r²SCAN gives ordered Ba$_{0.5}$Sr$_{0.5}$O [Cmmm] (remark: doubtful: the cell and its end members may not have kept one structure) a mixing energy relative to BaO and SrO in the P42/mnm structure of 5.757 meV per atom. rVV10 predicts that Po$_{2}$Bi$_{2}$Se [R$\bar{3}$m] has a calculated HOMO-LUMO gap of 0.000 eV. AM05 predicts that Ag$_{3}$PdLa$_{4}$(110) surface [P4/mmm] (d$_{slab}$ = 5.3 Å) has an average DOS within approximately ±0.2 eV of the Fermi level of 1.415 states/eV per atom. r²SCAN+SOC gives the point defect Nb$_{\mathrm{Zr}}$ in Ir$_{5}$ZrP [P4/mmm] (on 1 of 4 sublattice sites) an energy of substitution of 0.4 eV. r²SCAN predicts that ordered Ga$_{0.75}$Al$_{0.25}$P$_{0.5}$Sb$_{0.25}$As$_{0.25}$ [P1] has a hole effective mass m$_{h}$* harmonically averaged over directions of 0.192 mₑ and a mixing energy relative to Ga$_{3}$AlP$_{2}$Sb$_{2}$ and Ga$_{3}$AlP$_{2}$As$_{2}$ in the Pm structure of 12.84 meV per atom. r²SCAN predicts that Cu$_{2}$Ni$_{2}$Co(0001) surface [P$\bar{3}$m1] (d$_{slab}$ = 10.2 Å) has an average DOS within approximately ±0.2 eV of the Fermi level of 0.760 states/eV per atom, a spin polarization near the Fermi level of -58.20 % and a highest spin moment of any atom of 1.981 Bohr magnetons. r²SCAN+SOC gives AuInAs$_{2}$(010) surface [C2/m] (d$_{slab}$ = 5.5 Å) (remark: doubtful: it includes the strain energy of another functional's geometry) a specific surface energy of 0.8 J/m². rev-vdW-DF2 gives Ir$_{3}$V [Pm$\bar{3}$m] an average DOS within approximately ±0.4 eV of the Fermi level of 0.682 states/eV per atom. HSE gives a film, in (100) orientation, of CdBa$_{2}$B$_{2}$O$_{6}$ (around 8 Å in thickness) a calculated direct band gap of 4.121 eV. HSE gives B$_{2}$NP(100) surface [P$\bar{4}$m2] (d$_{slab}$ = 4.3 Å) a calculated E$_{gap}$ of 0.0 eV. r²SCAN gives Ga$_{2}$Hf(010) surface [Cmmm] (d$_{slab}$ = 12.7 Å) a specific surface energy of 1.4 J/m². HSE gives the (100) surface of Tl2PtCl5Br [I4mm] (6.9 Å film) a specific surface energy of 0.1 J/m². GGA-PBEsol gives the point defect Va$_{\mathrm{Mo}}$[0] (next to 6 Se) in a sheet of Mo$_{2}$NbSe$_{4}$Te$_{2}$ (27-atom simulation cell) an E$_{vac}$ − E$_{F}$ of 4.9 eV. HSE predicts that PbSnCdBeAs$_{4}$ [I$\bar{4}$] (remark: doubtful: it includes the strain energy of another functional's geometry) has a mixing energy relative to BeCdSn$_{2}$As$_{4}$ and BeCdPb$_{2}$As$_{4}$ in the I$\bar{4}$2m structure of 0.393 meV per atom. GGA-PBEsol gives a neutral Ti vacancy in TiTaW2 [P4mm] (32-atom cell, from the pure elements) a defect formation enthalpy ΔH$_{f}$ of 3.5 eV. GGA-PBEsol predicts that the point defect Va$_{\mathrm{Ca}}$[0] in ZnCaSi$_{2}$N$_{4}$ [I$\bar{4}$] (40-atom simulation cell) has a calculated largest gap near E$_{F}$ of 2.571 eV and a calculated HOMO-LUMO gap of 0.000 eV. GGA-PBEsol predicts that Al$_{3}$CuFe$_{2}$(110) surface [P4/mmm] (d$_{slab}$ = 4.1 Å) has an average DOS within approximately ±0.2 eV of the Fermi level of 0.808 states/eV per atom, a spin polarization near the Fermi level of -40.53 % and a highest spin moment of any atom of 2.085 Bohr magnetons. GGA-PBEsol predicts that the point defect Cl$_{\mathrm{C}}$ in Zn$_{2}$Ru$_{2}$YC [P4/mmm] (on 1 of 4 sublattice sites) has an energy of substitution of 0.7 eV. GGA-PBEsol predicts that a neutral Pt-on-Mg antisite in MgWPt2 [P4/mmm] (32-atom cell, from the pure elements) has a defect formation enthalpy ΔH$_{f}$ of 0.1 eV. r²SCAN+D4 gives Mg$_{3}$SrC$_{8}$ [Cm] a conduction-band effective mass of 0.52 mₑ. HSE12s predicts that the (101) surface of TiW2 [I4/mmm] (11.9 Å film) has an average DOS within approximately ±0.2 eV of the Fermi level of 0.634 states/eV per atom. r²SCAN predicts that ordered Cu$_{2}$Sn$_{0.5}$Ge$_{0.5}$Te$_{3}$ [Cm] has an atomic volume of 28 Å^3/atom. r²SCAN+rVV10 predicts that Co substituting for Sn in 1T-SnSe2 [P-3m1] (1 in 9) has an a of 3.816 Å, a c-axis length of 6.014 Å, an average bond length at the dopant site (6 nearest neighbors) of 2.429 Å and a change in average atomic volume of -3.735 %. TM gives a 2D slab of As$_{2}$SSe$_{2}$ [R$\bar{3}$m] (3 monolayers) an E$_{vac}$ − E$_{VBM}$ of 5.1 eV.